Simulation summary

| Compound | Symmetry | System | Method | Remark | Result |
|---|---|---|---|---|---|
| reaction MoH2Cp2* → MoHCp2* + H* on Mo(111) | - | - | RPBE//rev-vdW-DF2 | it probably has a faster way to split | transition-state level on the energy profile, with the gas-phase reactant as zero -2.77 eV |
| diamond cubic Si | Fd3̄m | Ga–Au defect pair (Ga_{Si}–Au_{Si}), total magnetic moment 1 μB for q = +1 and 2 μB for q = 0 | DD-r2SCAN | the spin is unsure; from an extrapolated curve; such barriers missed their lab check, and real ones can be far lower | classical activation energy for hole capture at charge 0, from the CC diagram 0.10 eV |
| migration of Si atoms along the symmetric Σ7 [1̄11] tilt grain boundary on the (321) plane in fcc Rh | - | - | PBEsol | the same calculation in r2SCAN missed its lab check | energy difference between substitutional Si and the most stable state of Si there 0.00 eV; energy of the Si–vacancy complex on Rh sites above the most stable Si configuration there 0.88 eV; relative energy of the Si interstitial or interstitialcy, referenced to the most stable Si state there 0.40 eV |
| clean GaN:Si (101̄0) (one Si on the closest like outermost-layer site not bonded to the site of interest) | - | reaction NH3(g) → NH2* + H* (dissociative adsorption; NH2 goes to the Ga atom and H to the N atom) at two bonded surface atoms (bare Ga and bare N), slab model with a 1.32 nm² lateral cell | HSE06-D3(BJ)//r2SCAN+rVV10 | r2SCAN+rVV10 missed its lab check on barriers | apparent activation energy (TS relative to the separated reactants) -0.86 eV; ΔE‡_rev 1.27 eV |
| TiO₂-ended tetragonal SrTiO₃(001) after HCl adsorption at 5.0 per nm² on the bare surface | - | reaction HCl(g) → HCl(surface, split or whole), periodic surface cell, 1.21 nm² in area | RPBE//r2SCAN+rVV10 | not checked against measurements; a rebuilt layer, which a real surface needn't reach | coverage-averaged reaction energy, 0 → this coverage -1.01 eV; mean differential reaction energy over the coverage step from 2.5 per nm² to this coverage -0.82 eV |
| amorphous In-Zn mixed oxide with a molar In-to-Zn ratio of 1:1 | - | O atom (bonded to 2 In and 2 Zn; 3.95 Å from the defect) at interstitial H (charge -1; as H on metal; nearest metals Zn at 1.6 Å, In at 2.0 Å, In at 2.7 Å, Zn at 2.7 Å and Zn at 2.8 Å) | HSE06 on r2SCAN geometries | such values missed their lab check; a learned potential made the glass; usually not the lowest form at this charge; includes a lasting rearrangement of the glass | ¹⁷O QCC (C_Q) 2.56 MHz |
| OH-terminated α-cristobalite SiO₂(101) bearing 4.9 single Si–OH groups per square nanometer | - | Si atom (in a molecule with no bond to the surface; bonded to 3 H and N) of intact adsorbed SiH3(NMe2), adsorption density 0.61 nm⁻² | r2SCAN ΔSCF on r2SCAN+rVV10 geometries | not checked against measurements | core-level Si 2p3/2 binding-energy shift (relative to Si bonded to 3 H and N in gaseous SiH3(NMe2)) 0.14 eV; initial-state part of the Si 2p3/2 shift (relative to Si bonded to 3 H and N in gaseous SiH3(NMe2)) 0.83 eV; final-state (screening) part of the Si 2p3/2 shift (relative to Si bonded to 3 H and N in gaseous SiH3(NMe2)) -0.69 eV |
| Ru2Al3 | I4/mmm | S migration by the interstitial mechanism, in the slowest direction, along [001] | r2SCAN + harmonic transition-state theory | not checked against measurements; most of the impurity would be trapped at vacancies, so a measured diffusivity would be lower | log₁₀ D (D in m²/s) at 100 °C -47.2; log₁₀ D (D in m²/s) at 400 °C -28.6; log₁₀ D (D in m²/s) at 800 °C -20.0; activation energy for diffusion from the Arrhenius slope at 400 °C 3.08 eV; log10 of the diffusion pre-exponential factor D0 (m²/s) at 400 °C -5.5 |